| compound | space group | theory | thermoelectric power of the undoped crystal parallel to the a axis at 900 K [μV K⁻¹] | intrinsic S_cc(900 K) [μV K⁻¹] |
|---|---|---|---|---|
| trigonal Ba3TeS2 | P-3m1, #164 | HSE06 with spin–orbit coupling | -542 | -1263 |